{"formula": "C12H15NO4", "sg": "P-1, triclinic", "xc": "r2SCAN+rVV10", "elastic tensor component C11 [GPa]": 17.5, "elastic tensor component C12 [GPa]": 3.7, "elastic tensor component C13 [GPa]": 4.7, "elastic tensor component C22 [GPa]": 25.9, "elastic tensor component C23 [GPa]": 8.8, "elastic tensor component C33 [GPa]": 26.7}